Q: What does rev-vdW-DF2//r²SCAN+rVV10 give for the reaction C4H10O3P* + H2 → BuPO3H2 + H* at a full inhibitor layer of butylphosphonic acid (bound by BuPO3H2 → PC4H10O3* + ½ H2; 5.4 per nm²) on clean W(110) (1.48 nm² periodic slab model) (remark: r2SCAN+rVV10 missed its lab check on layers' densities and losses)?
A: The activation barrier relative to the adsorbed state is 1.38 eV, the transition-state energy relative to the separated reactants is 1.41 eV, the ΔE, separated reactants → adsorbed products is 0.96 eV, the reaction energy from the separated reactants to the separated products is 2.45 eV, the overall energy change from isolated reactants to isolated products (with annealing of the surface) is 2.23 eV and the energy cost of desorbing the volatile by-product is 1.50 eV.

Task: estimate the r²SCAN result for a Zn atom (bonded to 5 O; to 4 O without the defect; 3.89 Å from the defect) at interstitial H (charge -1; as H on metal; nearest metals Ga at 1.6 Å, Zn at 2.4 Å, Ga at 3.3 Å, Zn at 3.4 Å and Zn at 3.5 Å) in low-density amorphous InGaZnO$_4$ (4.75 g/cm³) (remark: not checked against measurements; a learned potential made the glass; usually not the lowest form at this charge; without the cell's charged background, about 0.2 eV higher per unit of positive charge; with the core hole its sign may differ).
Answer: Zn 1s BE shift (initial state only) vs. mean Zn BE of the defect-free film -0.36 eV and Zn 1s BE shift (initial state only, same atom, defective minus pristine) -0.59 eV

Q: What does HSE06 ΔSCF on r²SCAN+rVV10 geometries give for a Hf atom (in HfI2; bonded to 2 I, and to 3 O of the surface) of the adsorbed product of the step O-H* + O-HfI3* → (O)2HfI2* + HI (earlier: HfI4 binds at O-H and loses I as HI) on hydroxylated ($\bar{1}$11) surface of monoclinic HfO$_2$ with 2.3 terminal and 2.3 bridging OH groups per nm² (adsorbate coverage of 0.76 per nm²) (remark: not checked against measurements; the product may have lower forms; less sure for a transition metal in a compound)?
A: The Hf 4f7/2 BE shift from Hf with 4 bonded I neighbors in HfI$_4$ vapor is -2.27 eV.

Q: What does optB86b-vdW on r²SCAN geometries give for the neutral Nb vacancy (V$_{Nb}$) in Nb$_2$N (diniobium nitride) (P$\bar{3}$1m, trigonal) (rich conditions defined by equilibrium with the elemental solids or by vacancy formation energies falling to zero, other intermetallic or compound phases disregarded) (remark: not checked against measurements)?
A: The defect formation energy (Nb-rich) is 3.10 eV and the defect formation energy (N-rich) is 1.52 eV.

Task: estimate the B2GP-PLYP-D3(BJ)//ωB97X-D3(BJ) result for the gas-phase dissociative ionization e⁻ + Mo(NtBu)(OH)2 → Mo(NtBu)(OH) + OH⁺ + 2 e⁻ (remark: not checked against measurements; a ground state's spin is unsure).
Answer: 0 K thermochemical limit for the reaction 17.31 eV

Q: What does transition-state theory on HSE06-D3(BJ)//r²SCAN+rVV10 give for the reaction [C5H13O2Si]* + Ru(tmm)(CO)3 → [C5H13O2Si]Ru(tmm)(CO)2* + CO (Ru(tmm)(CO)3 = tricarbonyl(trimethylenemethane)ruthenium) at a full inhibitor layer of trimethoxy(propyl)silane (bound by Si(nPr)(OMe)3 + H* → SiC5H13O2* + CH4O; 2.8 per nm²) on OH-terminated amorphous SiO$_2$ (4.1 OH nm⁻²) (10 Pa gas pressure, 1.45 nm² cell) (remark: not checked against measurements; an unconfirmed saddle; one patch of a glass that a learned potential made; the slab has a lower form; with estimated vibrations)?
A: The Arrhenius E$_a$ of the reaction from the adsorbed state at 250 °C is 1.75 eV, the log10 of the forward rate constant from the adsorbed state (s⁻¹) at 250 °C is -5.0, the decadic logarithm of the reverse reaction rate constant, k in s⁻¹, at 250 °C is 9.2 and the log10 of the reactive sticking probability at 250 °C is -19.2.

Q: What does optB88-vdW//rev-vdW-DF2 give for Ru(tmm)(CO) adsorbed on Al-terminated RuAl(100) (tmm: trimethylenemethane) (remark: the same calculation in rev-vdW-DF2 missed its lab check)?
A: The formation energy (reference phases: Ru(s), CH$_4$(g), H$_2$O(g), H$_2$(g)) is 4.32 eV.

Q: What does transition-state theory on optB88-vdW//r²SCAN+rVV10 give for the reaction OH* + BuPO3H2 → O2P(OH)Bu* + H2O (BuPO3H2 = butylphosphonic acid) on disordered RuO2 layer on Ru(0001), with 3.8 OH per nm² (a model of ruthenium's native oxide) (1.57 nm² cell, gas at 10 Pa) (remark: r2SCAN+rVV10 missed its lab check on sticking probabilities; a lower, reacted state exists; its electronic state is in doubt; no saddle was found; one patch of a glass that a learned potential made; the path is probably at a poor site; with estimated vibrations)?
A: The log10 of the net turnover frequency in s⁻¹ at 150 °C, neglecting competing reactions is 1.4, the log10 of the net turnover frequency in s⁻¹ at 250 °C, neglecting competing reactions is 4.0, the log10 of the net turnover frequency in s⁻¹ at 350 °C, neglecting competing reactions is 4.2 and the log10 of the net turnover frequency in s⁻¹ at 450 °C, neglecting competing reactions is 4.2.